First-principles data

zircon-type hafnium silicate, substitutional Ti impurity at the Hf site (Ti_Hf)
functional: r2SCAN with HSE06 band edges
remark: this method missed its lab check
max. stable charge state q: 0.00 e
lowest stable charge state: -2 e

YAG (YAG) [Ia3̄d, #230], substitutional Na impurity at the Y site (Na_Y)
functional: DD-RSH-CAM
remark: a further charge may be stable
max. stable charge state q: 4 e
lowest stable charge state: -2 e

polar orthorhombic zirconia, substitutional Pd impurity at the Zr site (Pd_Zr)
functional: HSE06 hybrid DFT
remark: the carriers may be the host's own; a charge may not be stable
max. stable charge state q: 2 e

wurtzite cadmium selenide [P6₃mc, #186], substitutional Ti impurity at the Cd site (Ti_Cd)
functional: HSE06 hybrid DFT
remark: this method missed its lab check
max. stable charge state q: 2 e
lowest stable charge state: 0.00 e

ZnInGaO4 [R3m], Cd on In's site
functional: r2SCAN with HSE06 band edges
remark: a further charge may be stable; this method missed its lab check
max. stable charge state q: 0.00 e
lowest stable charge state: -1 e

a vacancy of Se beside a vacancy of Se across the layer in free-standing monolayer 1T-SnSe2
functional: dielectric-dependent range-separated hybrid r2SCAN
upper limit of the stable charge-state range: 2 e
most negative stable charge state: 0.00 e

tungsten trioxide [P2₁/c, #14], substitutional F impurity at the O site (F_O), 4e site, 2-fold W coordination, ⟨d⟩ = 1.91 Å
functional: DD-RSH-CAM
remark: a further charge may be stable; this method missed its lab check
max. stable charge state q: 1 e
lowest stable charge state: 0.00 e

2H-WSe2 [P63/mmc], Pb on W's site
functional: DD-RSH-CAM
remark: a charge may not be stable
max. stable charge state q: 1 e

HZO [P1̄, #2], substitutional Ge impurity at the Hf site (Ge_Hf), ordered alloy
functional: DD-RSH-CAM
remark: the carriers may be the host's own; a charge may not be stable
max. stable charge state q: 2 e

zincblende gallium phosphide [F4̄3m, #216], interstitial Fe atom (Feᵢ)
functional: r2SCAN with HSE06 band edges
remark: a lower state may be missing
max. stable charge state q: 2 e
lowest stable charge state: 0.00 e

c-boron nitride, substitutional C impurity at the N site (C_N)
functional: DD-RSH-CAM
remark: a charge may not be stable; a lower state may be missing; a further charge may be stable; this method missed its lab check
max. stable charge state q: 1 e
lowest stable charge state: -1 e

Ge on W's site in free-standing monolayer 2H-WS2
functional: HSE06 hybrid DFT
upper limit of the stable charge-state range: 1 e
most negative stable charge state: -2 e

wurtzite ZnO [P63mc], interstitial Cl
functional: r2SCAN with HSE06 band edges
remark: a lower state may be missing
max. stable charge state q: 1 e
lowest stable charge state: -1 e

anatase titanium dioxide, substitutional Rh impurity at the Ti site (Rh_Ti)
functional: r2SCAN with HSE06 band edges
remark: the carriers may be the host's own; a charge may not be stable
max. stable charge state q: 3 e

2H-MoTe2 [P63/mmc], As on Te's site
functional: HSE06 hybrid DFT
remark: a further charge may be stable; not checked against measurements
max. stable charge state q: 0.00 e
lowest stable charge state: -1 e

zincblende gallium antimonide, substitutional Te impurity at the Sb site (Te_Sb)
functional: DD-RSH-CAM
remark: this method missed its lab check
max. stable charge state q: 1 e
lowest stable charge state: 0.00 e

2H-molybdenum diselenide [P6₃/mmc, #194], substitutional Sb impurity at the Mo site (Sb_Mo)
functional: DD-RSH-CAM
remark: a charge may not be stable; this method missed its lab check
max. stable charge state q: 1 e
lowest stable charge state: -2 e

zincblende gallium arsenide, substitutional Cd impurity at the Ga site (Cd_Ga)
functional: r2SCAN with HSE06 band edges
remark: this method missed its lab check
max. stable charge state q: 0.00 e
lowest stable charge state: -1 e

monoclinic HfO2 [P21/c], interstitial Mn
functional: DD-RSH-CAM
remark: a lower state may be missing; a charge may not be stable; the carriers may be the host's own; this method missed its lab check
max. stable charge state q: 4 e

rhombohedral YOF [R-3m], Mg on Y's site
functional: DD-RSH-CAM
remark: the carriers may be the host's own; a charge may not be stable; a further charge may be stable; this method missed its lab check
max. stable charge state q: 2 e

Al₇BN₈ [Cm, #8], substitutional Mo impurity at the Al site (Mo_Al), chemically ordered alloy, 4b site, 4 N neighbors, mean bond length 1.90 Å
functional: HSE06 hybrid DFT
remark: a further charge may be stable
max. stable charge state q: 3 e

PZT 50/50 [R3m, #160], substitutional Mo impurity at the Ti site (Mo_Ti)
functional: HSE06 hybrid DFT
remark: a further charge may be stable
max. stable charge state q: 2 e

magnesium aluminate spinel [Fd3̄m, #227], substitutional Na impurity at the Mg site (Na_Mg)
functional: HSE06 hybrid DFT
remark: a lower state may be missing; the carriers may be the host's own; a charge may not be stable; a further charge may be stable; not checked against measurements
max. stable charge state q: 1 e

ζ-niobium pentoxide, interstitial Ru atom (Ruᵢ)
functional: DD-RSH-CAM
remark: a lower state may be missing; a further charge may be stable; the carriers may be the host's own; a charge may not be stable; this method missed its lab check
max. stable charge state q: 6 e

alpha-aluminum fluoride, interstitial Cu atom (Cuᵢ)
functional: HSE06 hybrid DFT
remark: a lower state may be missing; this method missed its lab check
max. stable charge state q: 2 e
lowest stable charge state: -1 e

Ge₄Se₃S [P1̄, #2], interstitial F atom (Fᵢ), ordered alloy
functional: HSE06 hybrid DFT
remark: a lower state may be missing; this method missed its lab check
max. stable charge state q: 1 e
lowest stable charge state: -1 e

zincblende GeSi, substitutional W impurity at the Si site (W_Si)
functional: r2SCAN with HSE06 band edges
remark: a charge may not be stable; a further charge may be stable
max. stable charge state q: 0.00 e
lowest stable charge state: -1 e

boron carbide [Cm, #8], interstitial Si atom (Siᵢ)
functional: DD-RSH-CAM
remark: a lower state may be missing; this method missed its lab check
max. stable charge state q: 4 e

cubic boron arsenide, interstitial F atom (Fᵢ)
functional: HSE06 hybrid DFT
remark: a lower state may be missing; this method missed its lab check
max. stable charge state q: 1 e
lowest stable charge state: -1 e

ScAl7N8 [Cm], C on N's site, an ordered alloy, on the 4b site with 3 Al + 1 Sc neighbours at a mean 1.91 Å
functional: DD-RSH-CAM
remark: a further charge may be stable; the carriers may be the host's own; a charge may not be stable; this method missed its lab check
max. stable charge state q: 5 e

diamond cubic Si [Fd-3m], Se on Si's site
functional: r2SCAN with HSE06 band edges
remark: a further charge may be stable
max. stable charge state q: 2 e
lowest stable charge state: 0.00 e

monoclinic gallium oxide, substitutional Au impurity at the Ga site (Au_Ga), at the 4i position with 6 O nearest neighbours at 2.00 Å on average
functional: HSE06 hybrid DFT
max. stable charge state q: 2 e
lowest stable charge state: -2 e